- BuSH adsorbed on bare Rh(111), molecularly adsorbed at 1.01 per nm²: r2SCAN+rVV10 (remark: at best metastable, as a reacted form is lower in r2SCAN+rVV10) minimum S-Rh distance between adsorbate S and surface Rh 2.24 Å, largest adsorption-induced change in S-C bond length 0.041 Å, largest adsorption-induced change in S-H bond length 0.017 Å, largest adsorption-induced change in C-H bond length 0.015 Å
- the gas-phase ion-pair formation e⁻ + SiH3I → SiH3⁺ + I⁻ + e⁻: ωB97M-V//ωB97X-D3(BJ) (remark: not checked against measurements) thermodynamic threshold energy at 0 K 8.16 eV
- amorphous Si₃N₄ with 4.3 NH₂ and 4.3 NH per nm², with adsorbed WF₆, molecularly adsorbed at 0.86 per nm²: r2SCAN+rVV10 (remark: not checked against measurements; partly dissociated, with a bond stretched by over 18%; one small patch, and a learned potential made the glass; the surface is metastable, as it has a lower form) E_slab+ads − E_slab − E_ads,free -1.37 eV
- W(110), with half a layer of O in threefold hollows (2×1), reaction aniline → C6H6N* + H* (by C-H scission, on the surface's metal atoms), 1.13 nm² cell, gas at 10 Pa: transition-state theory on r2SCAN+rVV10 (remark: this method missed its lab check on sticking probabilities) Arrhenius activation energy for reaction from the adsorbed state (250 °C) 0.91 eV, log10 of the pre-exponential factor for the reaction from the adsorbed state in s⁻¹ at 250 °C 12.6, log10(k/s⁻¹) from the adsorbed state at 250 °C 3.8, log10 of the reverse rate constant in s⁻¹ at 250 °C 8.5, base-10 logarithm of the reactive sticking coefficient, 250 °C -2.4